Compound & Space group & Method & Volume [Å³ per atom] \\
\hline
InGaNAs & P3m1 & PET-MAD-S 1.6 (machine-learned potential) & 19.0 \\